Simulation summary

r²SCAN+rVV10 gives the band of the rock of CH3 bonded to N (the lower in wavenumber of 2 such; 4 modes per cell) at the reacting site after the step O-H* + Hf(NEtMe)4 → O-Hf(NEtMe)3* + HNEtMe on amorphous SiO2 with 4.1 OH per nm² (1.5 nm² cell) (remark: one small patch, and a learned potential made the glass; the product may have lower forms) a share of the named motion in the band of 52 %. r²SCAN+rVV10 gives the band of the bend of H bonded to two Si (one mode per cell) at the reacting site after the step SiH2Cl* → SiH* + HCl(g) (at two bonded surface atoms (Ge-SiH2Cl and Ge-H)) on otherwise H-terminated Si(110) (A$_{cell}$ = 1.3 nm²) (remark: the product may have lower forms) a share of the named motion in the band of 75 %. r²SCAN+rVV10 gives the band of the rock of CH3 bonded to N (mixed with the antisymmetric N-C stretch of CH3 bonded to N; the 2nd highest in wavenumber of 4 such; 3 modes per cell) at the reacting site after the step N-H* + HfCp(NMe2)3 → N-Hf(C5H5)(NMe2)2* + HNMe2 on β-Si$_3$N$_4$(0001) with NH$_2$ and NH coverages of 6.0 and 6.0 nm⁻² (A$_{cell}$ = 1.5 nm²) (remark: the product may have lower forms) a share of the named motion in the band of 68 %.